Calculated properties

Ho5Tl3 in I4/mcm was studied in r2SCAN, where its atomic volume equals 27.8 Å³/atom. Rb2Mn3S4 in Ibam was studied in PBE, where its atomic volume equals 24.2 Å³/atom. MnCl3 in R-3 was studied in r2SCAN+U, where its atomic volume equals 22.2 Å³/atom. AgAuS in Cmcm was studied in HSE06+D3, where its atomic volume equals 19.7 Å³/atom. Lu4B2O9 in Cm was studied in PBE0, where its atomic volume equals 11.3 Å³/atom. Within PBE, PrFe4Si2 in Cmmm is found to have an atomic volume of 14.7 Å³/atom. Sr3Bi2Si3O12 in Ia-3d was studied in r2SCAN, where its atomic volume equals 13.8 Å³/atom. Within r2SCAN, Ba3CoO5 in I4/mcm is found to have an atomic volume of 17.1 Å³/atom.